First-principles data

Within r2SCAN meta-GGA, TiVCrMn intermetallic (space group P4mm) (remark: metallic, and in good metals electrons carry most of the heat) is found to have a bulk modulus divided by modulus of rigidity of 1.34, a longitudinal elastic wave velocity (vl) of 5.18 km s⁻¹, a shear sound velocity of 3.16 km s⁻¹, a mean acoustic wave velocity of 3.49 km s⁻¹, a θD of 433 K and a minimum lattice thermal conductivity of 1.1 W m-1 K-1.
KFeUSe3 (potassium iron uranium selenide) (space group Cmcm) was studied in r2SCAN+rVV10, where its density of states at the Fermi level equals 0.33 per eV per atom.
CaAu2Ge2 (space group I4/mmm) was studied in r2SCAN meta-GGA, where its G equals 18.9 GPa, its Young's modulus (Y) equals 52.9 GPa, its Poisson's ratio (μ) equals 0.40, its ρ equals 9.41 g/cm3, its bulk modulus B equals 84.0 GPa and its universal anisotropy index (5G_V/GR + KV/KR − 6) equals 3.1. Experiment gives it a density of 9.58 g/cm³ (ThCr2Si2 type, X-ray density, X-ray diffraction).
Fr2VI6 (francium vanadium iodide) (space group R-3m) was studied in HSE06 hybrid DFT, where its theoretical energy gap equals 0.8 eV.
CrTi4S8 (chromium titanium sulfide) (space group C2/m) was studied in r2SCAN meta-GGA, where its heat of formation equals -1.5 eV atom⁻¹.
Mg4AgIn5 intermetallic (space group P4/mmm) was studied in r2SCAN meta-GGA, where its volume per atom equals 22 Å³ per atom.
AcPtH2 (actinium platinum hydride) (space group R-3m) was studied in r2SCAN meta-GGA, where its volume per atom equals 17 Å³ per atom.
The Mössbauer signal from 121Sb nuclei in SrSn3Sb4 (strontium tin antimonide) (space group Pnma) was studied in r2SCAN+rVV10, where its mean IS (vs. InSb) equals -0.73 mm/s.
K2PaNpSe4 (potassium protactinium neptunium selenide) (space group P2/m) was studied in r2SCAN+rVV10, where its magnitude of ms(Pa) with SOC equals 1.18 μB, its magnitude of ms(Np) with SOC equals 3.64 μB and its net spin moment μS from a spin-orbit calculation equals 5.80 μB per formula unit.
Within r2SCAN+rVV10, RbBeTiTe3 (rubidium beryllium titanium telluride) (space group P21/m) is found to have an absolute value of the nuclear quadrupole coupling constant of beryllium of 0.157 MHz, a highest NQR transition frequency for Be of 0.079 MHz, an electric field gradient Vzz at Ti of -2.94 ×10²¹ V/m², a Ti quadrupolar asymmetry parameter ηQ of 0.61, an absolute value of the nuclear quadrupole coupling constant of titanium of 17.6 MHz and a highest NQR transition frequency for Ti of 3.62 MHz.
Within r2SCAN+U shifted to the HSE06 gap, Rb4La3CeO8 (rubidium lanthanum cerium oxide) (space group R-3m) is found to have a theoretical absorption threshold measured from the band-gap energy of 1.12 eV, an E_onset (direct absorption, α = 10/μm) of 5.96 eV, a direct absorption coefficient at 589 nm of 0.00 per μm and a limiting efficiency of a 0.5-micrometre-thick solar cell based on the direct absorption spectrum of 4.7 %.
ErPdPb intermetallic (space group P-62m) was studied in r2SCAN meta-GGA, where its ε2^inter(0.5 eV) equals 17, its ε2^inter(0.75 eV) equals 27, its ε2^inter(1 eV) equals 44, its ε2^inter(1.25 eV) equals 30, its ε2^inter(1.5 eV) equals 23 and its ε2^inter(2 eV) equals 23.
Within r2SCAN meta-GGA, SrNiRuP2 (strontium nickel ruthenium phosphide) (space group I-4m2) is found to have an electric field gradient Vzz at Sr of -2.46 ×10²¹ V/m², a Sr quadrupolar asymmetry parameter ηQ of 0.00, an absolute value of the nuclear quadrupole coupling constant of strontium of 18.1 MHz, a highest NQR transition frequency for Sr of 3.02 MHz, an electric field gradient Vzz at Ni of 0.04 ×10²¹ V/m² and an electric field gradient Vzz at Ru of -0.73 ×10²¹ V/m².
Within r2SCAN meta-GGA, LaPtAl4Ge2 (space group R-3m) is found to have a ⟨ε2^inter⟩ (800–2500 nm) of 18.
Within r2SCAN+U, MoO2 (molybdenum dioxide) (space group Fm-3m) is found to have an average Bader charge of Mo of 2.38 e and an average Bader charge of O of -1.19 e.
Within r2SCAN meta-GGA, Be3BrLi4O12P3 sodalite is found to have an electric field gradient Vzz at Li of 0.041 ×10²¹ V/m², a Li quadrupolar asymmetry parameter ηQ of 0.00, an absolute value of the nuclear quadrupole coupling constant of lithium of 0.040 MHz, a highest NQR transition frequency for Li of 0.020 MHz, an electric field gradient Vzz at Be of -0.068 ×10²¹ V/m² and a Be quadrupolar asymmetry parameter ηQ of 0.00.